DFT results

the thorium palladium silicide ThPd2Si2 in No. 139 was studied in PBEsol+SOC, where its resistivity at 300 K (a) equals 25 μΩ cm and its resistivity at 300 K (c) equals 12 μΩ cm.

La5Si3O in No. 140 was studied in DFT (r2SCAN) (remark: has imaginary modes), where its most imaginary phonon frequency equals -48 cm-1 and its highest phonon frequency equals 344 cm-1.

the strontium mercury oxide SrHgO2 in No. 166 was studied in DFT (r2SCAN), where its rms displacement at 298 K (Sr, c) equals 0.103 Å, its rms displacement at 298 K (Sr, perpendicular to c) equals 0.114 Å, its rms displacement at 298 K (Hg, c) equals 0.089 Å, its rms displacement at 298 K (Hg, perpendicular to c) equals 0.131 Å, its rms displacement at 298 K (O, c) equals 0.094 Å and its rms displacement at 298 K (O, perpendicular to c) equals 0.135 Å.

AgAlP2S6 in Fdd2 was studied in DFT (r2SCAN), where its refractive indices for light polarised (along a) equals 2.106, its refractive indices for light polarised (along b) equals 2.239 and its refractive indices for light polarised (along c) equals 2.429.

Within HSE06+SOC, electron carriers in CsB9H14 (cesium tetradecahydrononaborate) in No. 2 is found to have a Seebeck coefficient at 300 K (doping 1e+18 per cm³) of -666 μV/K, a Seebeck coefficient at 300 K (doping 1e+19 per cm³) of -468 μV/K, a Seebeck coefficient at 300 K (doping 1e+20 per cm³) of -271 μV/K and a Seebeck coefficient at 300 K (doping 1e+21 per cm³) of -93 μV/K.

IrAsS4 in No. 12 was studied in HSE06+SOC, where its undoped conductivity over relaxation time (600 K) equals 0.0011 ×10¹⁸ per Ω m s and its undoped conductivity over relaxation time (900 K) equals 0.043 ×10¹⁸ per Ω m s.

CeP (cerium monophosphide) in No. 225 was studied in r2SCAN+rVV10, where its highest mode slope equals 8.0 cm-1/GPa, its highest mode Gruneisen parameter equals 2.26, its least Gruneisen parameter of modes from 50 cm-1 equals 2.26 and its bulk modulus equals 65 GPa.

The XPS Al 2p signal of D011 nickel trialuminide (reference: aluminium, in space group 225) was studied in DFT (r2SCAN), where its binding energy from the Fermi level equals 72.48 eV, its binding energy shift equals -0.22 eV, its initial state part of the shift equals -0.37 eV and its screening part of the shift equals 0.15 eV.